Simulation summary

Te (tellurium) (Pm-3m), (111) face, 10.9 Å slab by r2SCAN (remark: doubtful: it includes the strain energy of another functional's geometry) -> E_surf 0.18 J/m²